Calculated properties

compound; symmetry; system; theory; remark; result
amorphous InGaZnO_x (In/Ga/Zn molar ratio 1/2/1); -; "Zn atom (bonded to 5 O; to 4 O without the defect; 3.70 Å from the defect) at an O vacancy with one H 3.9 Å away (charge -1; as H on metal; the missing O was bonded to 1 In and 2 Ga; the metals nearest to the vacant site are In at 1.4 Å, Ga at 1.7 Å, Zn at 2.2 Å, Ga at 2.8 Å and Zn at 3.6 Å)"; HSE06 on r2SCAN geometries; "such values missed their lab check; a learned potential made the glass; metals trap two of the electrons, and in HSE06 such forms are almost never as stable as charge +1"; C_Q (e²qQ/h) of ⁶⁷Zn -24.8 MHz
wurtzite beryllium monoxide; P63mc, #186; iron interstitial (Fe_i); DD-RSH-CAM; "a lower state may be missing; a further charge may be stable; the guest may have taken a host atom's site; this method missed its lab check"; highest stable charge state 3 e
nickel monoaluminide; Pm-3m, #221; vacancy-assisted osmium migration, occupying the Ni lattice site, associated with a missing Ni atom; PBEsol on r2SCAN geometries; not checked against measurements; solute–vacancy binding energy (positive = attractive) 0.05 eV
clean InN(0001)-(2×2) surface with In adatoms; -; "reaction PH3(g) → PH2* + H* (dissociative adsorption; PH2 goes to the In rest atom and H to the In adatom) at an adatom and the nearest rest atom (bare In and bare In), 1.30 nm² surface cell"; RPBE//r2SCAN+rVV10; "not checked against measurements; its electronic state is in doubt"; reaction energy from separated reactants to product -0.59 eV
cubic diamond (carbon); -; germanium–carbon defect pair (Ge_C–C_i), lowest-energy configuration for each charge state; DD-r2SCAN; -; "lowest of the three principal elastic dipole components, charge -1, Fermi level pinned to the VBM (positive = lattice dilation) 37.9 eV; P2 (principal elastic dipole components ordered P1 ≤ P2 ≤ P3, positive = expansive), q = -1, EF = E_VBM 49.6 eV; maximum principal elastic dipole, charge -1, EF − E_VBM = 0 (positive for expansion) 99.6 eV"
H/Ge(110) surface, H-covered everywhere but the reaction site; -; reaction Br* + H* → HBr(g) (recombinative desorption) at two top atoms that face each other across a trough (Ge-Br and Sn-H), 1.36 nm² surface cell; rev-vdW-DF2//r2SCAN+rVV10; "r2SCAN+rVV10 missed its lab check on barriers; no saddle was found"; "activation energy Ea 1.95 eV; overall reaction barrier, maximum energy rise from any state to a subsequent state, including product desorption 1.95 eV"
(2×1)-reconstructed Si0.5Ge0.5(100) surface with each dimer atom terminated by one hydrogen atom; -; etch step (*Ge)(*Si)(*SiH)GeH + HF(g) → (*Ge)(*SiH)GeHF + *SiH (HF breaking the Ge-Si back bond), at the Ge initially bonded to H (1.54 Å), Si (2.40 Å), Si (2.46 Å) and Ge (2.44 Å), breaking its 2.40 Å bond, 1.22 nm² cell; transition-state theory on RPBE//r2SCAN+rVV10; "r2SCAN+rVV10 missed its lab check on barriers; one random arrangement of the alloy"; "log10 of the reaction rate per free site in s⁻¹ from the gas phase at 1 Torr and 25 °C -26.2; log10 of the reaction rate per free site in s⁻¹ from the gas phase at 1 Torr and 250 °C -13.5; log10 of the reaction rate per free site in s⁻¹ from the gas phase at 1 Torr and 600 °C -6.7"
β-gallium sesquioxide; -; lithium–zinc defect pair (Li_Ga–Zn_Ga), lowest-energy configuration for each charge state; HSE06 hybrid DFT; "the pair may not be bound; not checked against measurements"; "defect relaxation volume in charge state -2 at EF = E_VBM 6.7 Å3; V_rel (q = -2, EF = CBM) -8.2 Å3"
V_O with NH added near the interface between amorphous Al2O3 and β-Ga2O3(-201); -; distance from interface 1 into the amorphous Al2O3: 1.1 Å; TASK; "one site in one model; a metastable level in HSE06; the glass itself may hold the carrier; the passivant doesn't stay bonded at the defect; includes a wider rearrangement of the stack; its depth differs with its charge; the same calculation in HSE06 missed its lab check"; ε(+3/+2) − E_VBM(β-Ga2O3) 0.73 eV
wolfram; Im-3m, #229; ordered alloy with Li substituting for 1 of 16 W atoms, W15Li cell in Pm-3m, no net charge; r2SCAN meta-GGA; good to about 1 Å³; volume difference from the pure host crystal per lithium atom -3.0 Å3
4H-carborundum; -; beryllium–titanium defect pair (Be_Si–Ti_Si), 4H polytype, charge -2, on the Si site with 4 C at 1.89 to 1.90 Å and the Si site with 4 C at 1.88 to 1.89 Å, atom: Ti with 4 C at 1.93 to 2.09 Å, part of the defect; r2SCAN meta-GGA; -; ground-state Bader charge of Ti 1.76 e
CHOH adsorbed on Ru(0001) precovered with 2,3-dimethylbutadiene at 1.3 molecules per nm²; -; 1.59 nm² cell, dmbd: 2,3-dimethylbutadiene; rev-vdW-DF2; "this method missed its lab check on clean surfaces; an adsorbed state may be short-lived; the clean surface's cell may differ in width"; coverage-induced change in adsorption energy from the clean surface (positive if weaker) 0.08 eV
a-InGaZnO4 obtained at a quenching rate of 3 K ps⁻¹; -; "O atom (bonded to 1 Ga and 2 Zn; 2.74 Å from the defect) at an O vacancy with one H 4.4 Å away (charge +1; as H on metal; the missing O was bonded to 2 Ga and 1 Zn; the metals nearest to the vacant site are Ga at 1.8 Å, Ga at 2.0 Å, Zn at 2.7 Å, Zn at 2.9 Å and Zn at 3.2 Å)"; LAK on r2SCAN geometries; "such values missed their lab check; a learned potential made the glass"; oxygen-17 quadrupolar coupling C_Q 5.01 MHz
germanium; -; titanium interstitial (Ti_i), at the measured lattice, charge +1, spin 3/2, about Td symmetry, nucleus: Ge with 4 Ge at 2.43 to 2.45 Å, 5.0 Å from the atom with the most spin, mean of 4 alike; HSE06 hybrid DFT; -; "Voronoi spin population of the atom 0.005 electrons; atomic s spin population ρs (PAW sphere) 0.004 electrons; integrated p spin density inside the atomic PAW sphere -0.003 electrons; atomic d spin population ρd (PAW sphere) 0.001 electrons"
2H-MoS2; P63/mmc; Cl on S's site next to Ti on Mo's site, 2H polytype, at the measured lattice, charge -1; r2SCAN meta-GGA; -; Bader effective charge of an individual S atom at a distance of 4.1 Å from the defect center -0.64 e
ruthenium monosilicide; Pm-3m, #221; copper diffusing interstitially; optB86b-vdW on r2SCAN geometries; not checked against measurements; "migration energy for three-dimensional diffusion 0.66 eV; solution energy at the highest saddle point, relative to bulk Cu 6.57 eV"